First-principles data

## cubic AgAuZn2(110) (space group Fm-3m, No. 225), terminated by AgAuZn2 over AgAuZn2
DFT-r2SCAN results
Δz of surface Ag (positive away from the slab center): 0.12 Å
Δz of surface Au (positive away from the slab center): -0.08 Å
Δz of surface Zn (positive away from the slab center): 0.05 Å

## cubic Ge(SeO3)2 (space group Pa-3, No. 205), Mn on the Ge site
r2SCAN with HSE06 band edges results
remark: further charges may be stable
acceptor ionization energy (−/0): 3.53 eV
E_c − ε(−/0): 1.57 eV
ε(2−/−) − E_v: 4.52 eV
E_c − ε(2−/−): 0.57 eV

## tetragonal ZrCuSiAs(102) (space group P4/nmm, No. 129), terminated by CuSi over Zr
DFT-r2SCAN results
E_vac − E_F: 4.18 eV

## zinc blende gallium(III) arsenide (space group F-43m, No. 216), S–Si defect pair (S(As)–Si(As))
DFT-HSE06 results
remark: shallow levels aren't counted
sole stable charge state q: 0 e

## BaIrO3 (space group C2/c), neutral Ir vacancy, site 8f at 0.01 0.34 0.15, Ir-rich
DFT-r2SCAN results
ΔE_f without atomic relaxation: 3.38 eV
variation of the total magnetic moment: 3.1 μ_B

## orthorhombic Er(SeO3)Cl(101) (space group Pnma, No. 62), terminated by O (out of SeO) over Se (out of SeO) and Cl, from the bulk band edges
DFT-HSE06 results
remark: 4f levels left out
E_vac − E_VBM: 8.63 eV

## SrAl2S4 (space group Fddd), interstitial Al, in the growth that favours it most
r2SCAN with HSE06 band edges results
E_f(q = -3, E_F = E_VBM): 16.76 eV

## Heusler Co2MnSi (space group Fm-3m)
DFT-r2SCAN results
μ_0M_s: 1.34 T
spin polarization of the density of states at the Fermi level: 100 %
experimental value: saturation magnetisation = 1.256 T (L21)

## orthorhombic LaRhSi2(110) (space group Cmcm, No. 63), terminated by La over Si
DFT-r2SCAN results
Δz of surface La (positive away from the slab center): -0.19 Å

## orthorhombic MnFe2B4(001) (space group Immm, No. 71), terminated by Fe over B
DFT-r2SCAN results
average surface stress (f_xx + f_yy)/2 (positive in tension): 2.3 N/m

## matlockite-type strontium chlorofluoride, S on the F site
r2SCAN with HSE06 band edges results
ε(2+/3+) − E_v: 0.61 eV
E_c − ε(2+/3+): 6.76 eV
ε(+/2+) − E_v: 1.27 eV
E_c − ε(+/2+): 6.10 eV
ε(0/+) − E_v: 2.48 eV
donor ionization energy (0/+): 4.89 eV

## CuMgVO4 (space group Cmcm), (111) surface, ending in half a plane of MgO2 over Cu
DFT-r2SCAN results
Δz of surface O (positive away from the slab center): 0.14 Å
Δz of surface Mg (positive away from the slab center): -0.82 Å

## rhombohedral Sr2Ca(BO3)2 (space group R-3m, No. 166), N on the O site
r2SCAN with HSE06 band edges results
remark: The perfect crystal gains by a distortion that a defect or a carrier set off in another calculation, so it is probably unstable at 0 K, and these numbers are for the undistorted form
emission bandwidth at 300 K for electron capture by a center of charge 0: 0.74 eV

## tetragonal MgHfRhIn(101) (space group P4mm, No. 99), terminated by Mg over In
DFT-r2SCAN results
E_vac − E_F: 3.74 eV

## Ag2CdSiTe2Se2 (space group C2)
r2SCAN+rVV10 with HSE06 band edges results
p-type limit of E_F − E_V: 0.31 eV
depth of the n-type pinning level below E_C: 0.57 eV

## monoclinic Nb2NiSe6 (space group C2/m, No. 12)
r2SCAN+rVV10 results
E_exf: 22.0 meV/Å^2
E_exfoliation: 77 meV/atom
monolayer density of states at the Fermi level: 0.22 per eV per atom
monolayer band overlap: 0.54 eV
work function of the layer: 5.36 eV

## cubic yttrium aluminum garnet (space group Ia-3d, No. 230), interstitial Ru diffusion, garnet, net charge +4, unpaired electrons: 2
DFT-HSE06 results
remark: In r2SCAN a form with the displaced host atom further from the guest, or the host further rearranged, lies up to 0.2 eV below the lowest compact form
migration barrier for 3D percolation: 1.70 eV

## monoclinic YbCuGa3(10-2) (space group C2/m, No. 12), terminated by YbCuGa3 over YbCuGa3
DFT-r2SCAN results
average surface stress (f_xx + f_yy)/2 (positive in tension): 1.6 N/m

## Mg6SeS5 (space group C2/m), Se vacancy
DD-RSH-CAM results
ε(+/2+) − E_v: 2.57 eV
E_c − ε(+/2+): 1.57 eV
ε(0/+) − E_v: 2.88 eV
donor ionization energy (0/+): 1.26 eV

## Sr2Ti2As2OF2 (space group I4/mmm), (101) surface, ending in Sr over F, from the bulk band edges
DFT-r2SCAN results
E_vac − E_VBM: 2.80 eV

## C40 chromium disilicide, Ga on the Si site, in the growth that favours it most
r2SCAN with HSE06 band edges results
remark: further charges may be stable
E_f(q = -1, E_F = E_VBM): 0.81 eV

## Na3Tm2InSe6 (space group C2/m), Na on Tm's site, in the growth that favours it most
r2SCAN+rVV10 with HSE06 band edges results
E_f(q = 0, E_F = E_VBM): 1.69 eV
E_f(q = -1, E_F = E_VBM): 1.70 eV
E_f(q = -2, E_F = E_VBM): 2.40 eV

## triclinic Hf3ZrO8 (space group P1, No. 1), Al on the Zr site
DFT-HSE06 results
ε(−/+) − E_v: 1.26 eV
E_c − ε(−/+): 4.52 eV

## Sr2NiPt (space group R3m)
r2SCAN+rVV10 results
unsigned on-site spin magnetic moment (Ni, w/ SOC): 0.28 μ_B

## hexagonal Mg2In(11-20) (space group P-62m, No. 189), terminated by Mg over 3 In and, on the other side, terminated by 2 Mg over Mg
DFT-r2SCAN results
average surface energy: 0.78 J m⁻²
mean surface stress (f_xx + f_yy)/2 (tension positive): 1.3 N/m

## bixbyite indium(III) oxide, C–H defect pair (C(O)–H(i))
PBE0 results
remark: the host may rearrange around C_O–H_i(+5); C_O–H_i(+5) may not be converged; the host may rearrange around C_O(+4)
E_bind (> 0 is attractive) for (C(O)-H(i))⁵⁺ formed from C(O)⁴⁺ + H(i)⁺: -1.10 eV

## hexagonal beryllia (space group P63mc, No. 186), vacancy-mediated Li diffusion on the Be sublattice, wurtzite, triply negative
DFT-HSE06 results
remark: The guest and the vacancy have formal charges of one sign, so they may repel, and be kept together only by the definition
migration energy in the (0 0 1) plane: 1.71 eV
highest transition-state energy among solute hops: 0.86 eV

## tetragonal Zn2GaPN4 (space group I-4, No. 82), Si on the Ga site
DFT-HSE06 results
ε(0/+) − E_v: 3.84 eV
donor ionization energy (0/+): 0.04 eV

## stoiberite (Cu5V2O10), (10-2) face, terminated by 0.5 O (out of 2 O) over Cu (out of Cu2O), a half layer of O, Cu, O, a half layer of O, CuO (out of Cu2O), 1.5 O (out of 2 O) and VO, from the bulk band edges
DFT-r2SCAN results
CBM depth below vacuum: 5.22 eV

## Sr4Pd5P5 (space group Cmcm), (001) surface, ending in Sr3Pd (out of Sr4Pd) over Pd4P5 and, on the other side, ending in Sr (out of Sr4Pd) over Pd4P5, Sr4Pd and Pd4P5
DFT-r2SCAN results
average surface energy: 1.19 J m⁻²
mean surface stress (f_xx + f_yy)/2 (tension positive): 0.8 N/m

## triclinic Sr6YMn(BO3)6 (space group P-1, No. 2), neutral Mn vacancy, Mn-rich
r2SCAN+U results
variation of the total magnetic moment: -7 μ_B

## monoclinic CuMgInTe3 (space group Cm, No. 8), Zn on the Cu site
DFT-HSE06 results
ε(0/+) − E_v: 1.40 eV
donor ionization energy (0/+): 0.02 eV